At the SevenNet-0 (machine-learned potential) level, orthorhombic Y2NiRh (Pmmn, orthorhombic) (superlattice with a 2 + 2 repeat) shows a formation energy of -0.56 eV per atom.
According to DFT-PBEsol, tetragonal Hf2Cu3 (P4/nmm, tetragonal) has a formation energy of -0.15 eV per atom.
At the DFT (LDA) level, orthorhombic SnGeS2 (Pmc21, orthorhombic) (superlattice with a 1 + 1 repeat) (remark: doubtful: it includes the strain energy of another functional's geometry) shows a formation energy of -0.45 eV per atom.
According to DFT-PBEsol, Z-phase NbCrN has a formation energy of -0.92 eV per atom.
At the DFT-PBEsol level, inverse perovskite Sc3InC shows a formation energy of -0.73 eV per atom.
At the DFT-PBEsol level, monoclinic TiNbW2C3 (P2/m, monoclinic) (superlattice with a 2 + 2 repeat) shows a formation energy of -0.50 eV per atom.
According to DFT-r2SCAN, tetragonal LaYZn2As2O2 (P4mm, tetragonal) (superlattice with a 1 + 1 repeat) has a formation energy of -2.08 eV per atom.
According to DFT-PBEsol, SrAuSi (P-6m2) has a formation energy of -0.67 eV per atom.
According to DFT-r2SCAN, cubic ScAgCuGa (F-43m, cubic) has a formation energy of -0.31 eV per atom.
According to DFT-r2SCAN, ZrPdPtSi2 (I-4m2) has a formation energy of -0.87 eV per atom.
According to DFT-r2SCAN, orthorhombic NiIrGe2 (Pmc21, orthorhombic) (superlattice with a 1 + 1 repeat) has a formation energy of -0.33 eV per atom.
According to DFT (LDA), CsKCAs2 (Cm) (1 + 1 superlattice) (remark: doubtful: it includes the strain energy of another functional's geometry) has a formation energy of 0.12 eV per atom.
At the DFT-PBEsol level, orthorhombic Co2CuSn (Amm2, orthorhombic) shows a formation energy of 0.05 eV per atom.
At the DFT (LDA) level, ZrTiSiGe (Pmmm) (1 + 1 superlattice) shows a formation energy of -0.58 eV per atom.
At the DFT-PBEsol level, triclinic La2C2N4BrCl (P-1, triclinic) (superlattice with a 2 + 2 repeat) shows a formation energy of -1.29 eV per atom.
According to DFT-HSE06, cubic Cr2Rh (Fd-3m, cubic) has a formation energy of 0.62 eV per atom.
According to RPA@r²SCAN, orthorhombic TaMoRu2Si2 (Pmm2, orthorhombic) (superlattice with a 1 + 1 repeat) has a formation energy of -0.41 eV per atom.
According to DFT-r2SCAN, orthorhombic Ba2TaNbO6 (Pmma, orthorhombic) (superlattice with a 2 + 2 repeat) has a formation energy of -3.18 eV per atom.
At the DFT-r2SCAN level, tetragonal Cr4AsP (P4/mmm, tetragonal) (superlattice with a 1 + 1 repeat) (remark: not the ground state; doubtful) shows a formation energy of -0.02 eV per atom.
According to DFT-HSE06, hexagonal AgAu6In (P-6m2, hexagonal) (remark: doubtful: it includes the strain energy of another functional's geometry) has a formation energy of -0.11 eV per atom.
According to DFT-PBEsol, orthorhombic Sc3TiNiPt (Pmma, orthorhombic) (superlattice with a 2 + 2 repeat) has a formation energy of -0.52 eV per atom.
At the DFT-r2SCAN level, monoclinic Ti6SnGeN2 (C2/m, monoclinic) (superlattice with a 2 + 2 repeat) shows a formation energy of -1.16 eV per atom.
At the r²SCAN-L level, cubic CaCuSb (F-43m, cubic) shows a formation energy of -0.68 eV per atom.
At the DFT-PBEsol level, Rb2Al2BiAsH2 (Pm) (3 + 3 superlattice) shows a formation energy of -0.33 eV per atom.